First-principles data

[LDA] IrCuAl2 [P-6m2], on the lattice of AgCuAl2: density of states within about 0.2 eV of the Fermi energy = 0.538 states/eV per atom
[PBEsol] orthorhombic OsB2 [Pmmn]: density of states within about 0.4 eV of the Fermi energy = 0.221 states/eV per atom, Drude ħω_p (rms average over x, y and z) = 4.561 eV, (ρλ)_avg over directions = 15.20 10⁻¹⁶ Ω m²
[PBEsol] rock salt TiN (remark: without LO-TO splitting): highest Γ-point phonon frequency = 534 cm-1
[PBE+D3] antiperovskite Ca3NSb, +1.2% uniaxial strain along [001]: calculated minimum direct band gap = 0.338 eV
[PBEsol] AlRhRuMo [P4mm], on the lattice of NbRuRhAl: density of states within about 0.2 eV of the Fermi energy = 0.788 states/eV per atom, average vF = 3.626 10⁵ m/s, Drude ħω_p (rms average over x, y and z) = 4.902 eV, unscreened plasma energy in the basal plane = 5.265 eV, unscreened plasma frequency along c = 4.083 eV, (ρλ)_avg over directions = 8.881 10⁻¹⁶ Ω m²
[PBEsol] ordered Li2Se0.25S0.75 [Pm-3m]: D_calc = 2.038 g/cm^3, mean distance to the closest neighbouring atom = 2.471 angstrom, cell length a = 5.728 angstrom, mean bond length at the S site for 8-fold coordination = 2.467 angstrom, mean bond length at the Se site for 8-fold coordination = 2.523 angstrom
[vdW-DF2] α-B [R-3m], -1% biaxial strain in the (0001) plane (remark: doubtful): electron effective mass = 1.55 m_0; vs experimental value: unstrained B (β-rhombohedral, R-3m): electron mass 4.5 m_e
[PBEsol] AlCuTi2 [P4/mmm]: minimum optical phonon frequency ω_min at the Γ point (imaginary modes negative) = 159.7 cm-1, phonon resistivity ρph perpendicular to c at T = 300 K = 24.78 μΩ cm, phonon contribution to the c-axis resistivity at 300 K = 43.12 μΩ cm, total EPC strength λ = 0.343, electron mean free path (EMFP) at 300 K = 4.954 nm